First-principles data

Within transition-state theory on optB88-vdW//r2SCAN+rVV10 (no better than guessing on published processes), the initial uptake of MoCl5 after the inhibitor pyridine (100 Pa; a layer with a one-molecule gap in each cell wherever it stays) on bare TiN(100) versus amorphous SiO2 with 4.1 OH per nm² (precursor at 10 Pa) (remark: r2SCAN+rVV10 missed its lab check on sticking probabilities; first steps on ideal surfaces, not a film's selectivity; one patch of a glass that a learned potential made; the limits are for a further step that takes 1 s or no time; the slab has a lower form; this approach missed its lab check on selectivity; uptake on SiO2 may be too low; uptake on TiN(100) may be too high) is found to have a lower bound on log₁₀(r_TiN(100)/r_SiO2) at 550 °C of -8.0 and an upper estimate of the log10 relative uptake rate, TiN (100) versus SiO2, at 550 °C of 1.0.